First-principles data

## m-ZrO2(-101) surface (P21/c phase), bare, lowest termination found
r²SCAN+rVV10 results
remark: not checked against measurements
surface energy: 1.65 J/m²

## (110) surface of non-polar orthorhombic (Pbcn) HfO2, bare, lowest termination found
r²SCAN+rVV10 results
remark: not checked against measurements
surface energy: 1.82 J/m²

## (100) surface of tetragonal (P42/nmc) Hf0.5Zr0.5O2, indexed on the primitive cell, bare, lowest termination found
r²SCAN+rVV10 results
remark: not checked against measurements
surface energy: 1.68 J/m²